DFT results

Within PBEsol on HSE06 geometries, a Ge substitutional on Al paired with a Ga substitutional on Al in w-AlN (charge 0, spin 1/2, about Cs symmetry, nucleus: Al with 4 N at 1.86 to 1.90 Å, 3.16 Å from the atom with the most spin, mean of 2 alike) (remark: this charge is never the stable one) is found to have an aluminum-27 nuclear quadrupole coupling eQV_zz/h of 1.94 MHz and a spin density integrated over the atom's Voronoi cell of 0.010 electrons.
Within HSE06, a Zn substitutional on Al paired with a Ca substitutional on Al in α-Al2O3 (R-3c) (charge -1, spin 1/2, about C1 symmetry, nucleus: Al with 6 O at 1.85 to 1.98 Å, 1.85 Å from the atom with the most spin) is found to have an aluminum-27 nuclear quadrupole coupling eQV_zz/h of -2.21 MHz, an EFG asymmetry (Vxx − Vyy)/Vzz of 0.89, a spin density integrated over the atom's Voronoi cell of -0.005 electrons, a s-orbital spin population in the atom's PAW sphere of -0.002 electrons, a p-projected spin magnetization within the atom's PAW sphere of -0.003 electrons and an integrated d spin density inside the atomic PAW sphere of -0.001 electrons.